DFT results

According to r²SCAN+rVV10, C10H14O5 (P-1, #2) has a G of 6.8 GPa, an elastic modulus (E) of 17.7 GPa, a Poisson ratio of 0.29, a D_calc of 1.44 g/cm³, an inverse volume compressibility of 12.4 GPa and a universal anisotropy factor AU of 2.2.
According to r²SCAN+rVV10, NiCrTe4 (C2/m, #12) has a 11 component of the elastic stiffness tensor in Voigt notation of 48.8 GPa, a 12 component of the elastic stiffness tensor in Voigt notation of 24.0 GPa, a 13 component of the elastic stiffness tensor in Voigt notation of 40.4 GPa, a 22 component of the elastic stiffness tensor in Voigt notation of 89.8 GPa, a 23 component of the elastic stiffness tensor in Voigt notation of 38.0 GPa and a 33 component of the elastic stiffness tensor in Voigt notation of 56.3 GPa.
According to r2SCAN, Mg2Hf4CN (P-3m1, #164) has a formation energy from the elements of -0.7 eV atom⁻¹.
At the r²SCAN+rVV10 level, C13H9Cl2NO3S (P-1, #2) shows a magnitude of CQ(S) of 9.64 MHz and a highest zero-field quadrupole resonance frequency of the S nuclei of 4.83 MHz.